Compound, Case, Method, Remark, Unit-cell parameter a [angstrom]
"zinc-blende-type GaN alloyed with Zn and W at cation fractions of 25% and 8.33%, respectively", "zero stress, one Ga₃₂Zn₁₂W₄N₄₈ special quasirandom structure (SQS)", DFT (LDA), not checked against measurements, 4.499
"zinc-blende-type GaN alloyed with Be and Si at cation fractions of 12.5% and 12.5%, respectively", "zero stress, one Ga₃₆Be₆Si₆N₄₈ special quasirandom structure (SQS)", DFT-r2SCAN, not checked against measurements, 4.394